With GGA-PBEsol, we obtain for Mg3Zn2O5 [C2/m] an E_f of -2.25 eV atom⁻¹. With GGA-PBE, we obtain for Nb3VSe8 [P3m1] an average DOS within approximately ±0.4 eV of the Fermi level of 0.634 states/eV per atom, a degree of spin polarisation around E_F of -6.70 % and a maximum local spin moment of 1.156 μ_B. With MACE-MPA-0 (machine-learned potential), we obtain for Pt3Fe [Pm-3m] (same cell size and shape as Ni3Fe) a bulk elastic modulus of 892 GPa. Calculations on Ni4CuAl3 [P4/mmm] with GGA-PBEsol yield an E_f of -0.53 eV atom⁻¹. Calculations on CoPt2Ni [Cm] with EAM (force field) (remark: without LO-TO splitting) yield a highest optical phonon frequency at Γ of 255 cm^-1. Calculations on CsNdTi2O6 [P4/mmm] with GGA-PBE yield a net spin moment of 0.30 μB/atom. Calculations on ordered SnS0.75Se1.25 [Cm] (ε_biax = -1% in the (100) plane) with PBE+D3(BJ) yield a calculated band gap of 0.61 eV. With PW91, we obtain for ordered Hf0.25Zr0.75O2 [P-4m2] (ε_biax = +0.8% in the (001) plane) (remark: doubtful) an orientationally averaged effective hole mass (harmonic average) of 1.473 m0.